{"formula": "cubic Y2O3", "sg": "Ia-3", "case": "Ca–N complex (Ca(Y)–N(O)), charge -1, spin 1/2, on the Y site with 6 O at a mean 2.28 Å, about C1 symmetry, nucleus: Y with 5 O at 2.25 to 2.37 Å and 1 N at 2.30 Å, 2.3 Å from the atom with the most spin", "xc": "PBEsol on HSE06 geometries", "remark": "the isotropic part lacks core polarization", "⁸⁹Y isotropic hyperfine coupling constant [MHz]": 6.82, "⁸⁹Y uniaxial hyperfine constant (A∥ − a_iso)/2 [MHz]": -0.37}
{"formula": "HfSiO4", "sg": "I41/amd", "case": "F–Y complex (F(O)–Y(Hf)), charge +1, spin 1/2, about Cs symmetry, nucleus: Y with 7 O at 2.16 to 2.45 Å and 1 F at 2.30 Å, part of the defect, 2.45 Å from the atom with the most spin", "xc": "PBEsol on HSE06 geometries", "remark": "the isotropic part lacks core polarization", "⁸⁹Y isotropic hyperfine coupling constant [MHz]": 1.83, "⁸⁹Y uniaxial hyperfine constant (A∥ − a_iso)/2 [MHz]": 0.06}